ZnFe2CrN (space group P4/mmm) | GGA-PBEsol | lowest Γ-point phonon frequency excluding acoustic modes (imaginary reported as negative): 152.7 cm-1
ScMgNO (space group P4/mmm), P = 6 GPa | GGA-PBEsol | calculated smallest valence-to-conduction band gap at the same k-point: 0.726 eV
Ga3BP3Bi (space group Amm2) | HSE | calculated band-gap energy: 0.95 eV
Zn3PbS4 (space group I-42m) | r²SCAN | volume per atom: 22.8 A^3/atom
TiSiC2 (space group R3m), P = 12 GPa | LDA (VWN) | calculated band-gap energy: 1.21 eV
Ga3AlRb4Si2Ge2 (space group Imm2), +1.6% uniaxial deformation along [001] | r²SCAN | cell parameter a: 4.214 Å | b: 23.13 Å | c lattice constant: 7.437 Å | ρ_calc: 3.572 g/cm³ | mean nearest-neighbour distance: 2.890 Å | shortest center-to-vertex distance in the Rb coordination polyhedron: 3.774 Å
Ga2InP3 (space group I-4m2), biaxial ε_∥ = -1.5%, (001) plane | GFN1-xTB (tight binding) | strain energy per atom: 3.384 meV/atom | mean in-plane stress σ_∥ (positive = tensile): -1.568 GPa
Cu2Pt (space group Fm-3m) | HSE12s | volume per atom: 16.3 A^3/atom